Calculated properties

| Compound | Symmetry | Functional | Formation energy from the elements [eV atom⁻¹] |
|---|---|---|---|
| AuRhLa$_2$ | R3m | hybrid DFT (HSE06) | -0.82 |
| SnAg$_4$Mg | F$\bar{4}$3m | DFT-LDA | -0.07 |